Task: estimate the HSE06 result for the (31-1) surface of monoclinic C6H12CaMnO12 (No. 15) (H (out of CH4O) termination above H, HO (out of HO2), a half-occupied layer of H2O2, O (out of HO2), CH3O (out of CH4O) and O, from the bulk band edges).
Answer: electron affinity 1.41 eV